Formula, Symmetry, Theory, Result
KGe2V3O9, P63/mmc, HSE06, calculated direct band gap 3.05 eV
Ag₉ZnAl₂, P4/mmm, r²SCAN, absolute value of eQV_zz/h at the aluminum nucleus 0.192 MHz; frequency of the uppermost Al NQR line 0.058 MHz
LaMg₃Ag₂, C2/m, r²SCAN, average volume per atom 23.8 Å^3/atom
CsTl₂MoCl₈, P2/m, r2SCAN+U+rVV10, [101]-direction electron mass 0.85 mₑ; conduction-band effective mass along b 1.9 mₑ
Rh₂MnIn, Fm3̄m, r²SCAN, occupation n_5p per In atom 2.2; occupied In 5p band center relative to the Fermi level -3.55 eV
Sc₂TaMn₅B₂, P4/mbm, r²SCAN, resistivity–mean free path product along the worst axis 45.5 ×10⁻¹⁶ Ω m²; transport spin polarization 39 %
RbLiNpS₃, Cmcm, HSE06, calculated direct band gap 2.80 eV
Na₃Nd₂YS₆, C2/m, r²SCAN, E_f -2.10 eV atom⁻¹
Sc₃Co₂RuSn₃, P6̄2m, r²SCAN, EFG Vzz (Sn) 16.0 ×10²¹ V/m²; EFG asymmetry parameter η at the Sn site 0.09
Mn2As, Pnma, r²SCAN, shortest Mn–As bond length 2.44 angstrom
CsCrTiF₆, C2, r2SCAN+U, m(Cr) 3.12 Bohr magnetons; m(Ti) 0.72 Bohr magnetons
SrAlAmO4, I4mm, r²SCAN, me* (DOS) 15 mₑ; electron effective density of states (Nc) at 300 K 1.5e+21 cm^-3; energy separation to the next conduction band of the same spin 2.45 eV; effective hole mass 4.6 mₑ; hole density-of-states effective mass 5.0 mₑ; effective density of states for holes at T = 300 K 2.8e+20 cm^-3